## monoclinic MgCuAl$_{4}$ (space group #12), at the lattice parameters of MgAgAl$_{4}$
r²SCAN results
mean distance to the nearest neighbour: 2.824 Å
mean distance from the Cu site to its 12 nearest neighbours: 2.887 Å

## orthorhombic KNa$_{2}$AuS$_{2}$ (space group #58)
N12 results
lowest optical phonon at the zone centre (negative if imaginary): 25.43 cm⁻¹